First-principles data

We ran rev-vdW-DF2//r2SCAN+rVV10 on the etch step *TiBr + HBr(g) → *TiBr-Br + H (on 1 O) (HBr splitting its H-Br bond; once the site has reacted with 1 HBr) on bare rutile TiO2(110) (1.15 nm² cell) (remark: not checked against measurements; other bonds change too; sensitive to the slab's thickness; the product isn't quite the equation's) and found that its reaction energy (from the separated reactants to the product) is -0.37 eV.
We ran ωB97M-V//ωB97X-D3(BJ) on the gas-phase dissociative electron attachment e⁻ + SnF4(PMe3) → SnF3(PMe3)⁻ (as loosely held pieces) + F (remark: not checked against measurements) and found that its thermochemical threshold energy at 0 K is 1.34 eV.
When the In–Pt pair (neutral atoms, isolated) (Φ = V/VC, with VC the bare-nucleus Coulomb repulsion, lowest electronic state found) is calculated with scalar-relativistic r2SCAN (remark: not checked against measurements; lacks spin-orbit coupling, which matters here), the screening function (1.8 Å apart) is 0.000165, the screening function (2 Å apart) is -2.58e-05 and the screening function (2.2 Å apart) is -0.000112.
We ran HSE06 hybrid DFT on Yb-doped polar orthorhombic Hf0.5Zr0.5O2 (Pca2₁) with Yb on 18.8% of cation sites and charge-compensating vacancies on 4.69% of O sites (fully relaxed, single Hf13Zr13Yb6O61 SQS) (remark: not checked against measurements; the polar phase is strongly distorted) and found that its lattice constant a is 5.248 Å, its lattice constant b is 5.092 Å and its lattice constant c is 5.134 Å.